DFT results

GGA-PBEsol gives In2Ir [Fddd, No. 70] (-1.5% isotropic strain within the (001) plane) a volume of 19 Å³/atom.
r2SCAN+D3(BJ) predicts that Al2Se5 [C2/m, No. 12] (P = 1.5 GPa) has a volume of 23 Å³/atom.
DFT-LDA predicts that B6MgV2 [P6/mmm, No. 191] has a volume of 8 Å³/atom.
PET-OMat-S (machine-learned potential) predicts that Cu3SbTe4 [I-42m, No. 121] has a volume of 29 Å³/atom.
HSE predicts that AlCoCuNi [Pmmm, No. 47] (remark: doubtful) has a volume of 12 Å³/atom.
GGA-PBEsol gives Cu7W [Fm-3m, No. 225] a volume of 12 Å³/atom.
r²SCAN predicts that CoOsV6 [Pm-3, No. 200] has a volume of 13 Å³/atom.
GGA-PBEsol gives PbHg2SeTe2 [P3m1] (at 2 GPa) a volume of 34 Å³/atom.
GGA-PBEsol gives Cr2BiTe6 [P-31m] (no spin) a volume of 27 Å³/atom.
GGA-PBEsol gives Pb4Se3SnTe2 [R3m, No. 160] (-1.5% isotropic strain within the (11-20) plane) a volume of 29 Å³/atom.
GGA-PBEsol predicts that Be2HgMgTe4 [R3m, No. 160] has a volume of 28 Å³/atom.
GGA-PBEsol predicts that Sn8S3Se4Te [P4/mmm] has a volume of 26 Å³/atom.
PET-OMAD-S (machine-learned potential) predicts that Hf4B3C [Pm-3m] has a volume of 13 Å³/atom.
EAM (force field) predicts that AlCo2Fe [Fm-3m, No. 225] (+1.6% isotropic strain within the (110) plane) has a volume of 12 Å³/atom.
SevenNet-0 (machine-learned potential) gives In4P4TeZn [R3m, No. 160] a volume of 27 Å³/atom.
r2SCAN+D3(BJ) predicts that Ti2N2S [P-3m1] has a volume of 12 Å³/atom.